First-principles data

formula & system & functional & remark & closest-contact distance between adsorbate Zn and surface F atoms not bonded to each other [Å] \\
\hline
ZnEt2 adsorbed on TiN(111), with a full layer of F in the places of the next N & undissociated, 1.08 molecules/nm² & r²SCAN+rVV10 & an idealized termination & 2.91 \\